First-principles data

Calculations on Ti2NbGeSi5 (C2) with HSE06 yield a volume of 14.3 Å^3/atom.